Computed values

Formula; Space group; Functional; Formation enthalpy [eV/atom]
CuBa4; No. 64; r²SCAN+rVV10; 0.03
Ge2ON2; Cmc21; r2SCAN; -0.66